1. tetragonal BaAl2ZrO6 (barium aluminum zirconium oxide) [#123]: GGA-PBEsol (remark: without LO-TO splitting) ω_max(Γ) 860 cm-1
2. hexagonal magnesium monosulfide [#186], +3% biaxial strain in the (0001) plane: r2SCAN+D4 computed minimum direct band gap 3.738 eV